Cs2ZrCl6 (Fm-3m): theory against experiment

Density: calculated: HSE 3.12 g/cm³; r²SCAN 3.26 g/cm³; r²SCAN+rVV10 3.45 g/cm³; HSE06+D3 3.47 g/cm³; HSEsol 3.35 g/cm³; GGA-PBEsol 3.352 g/cm³; GGA-PBE 3.027 g/cm³ | measured: 3.33 g/cm³ (cubic)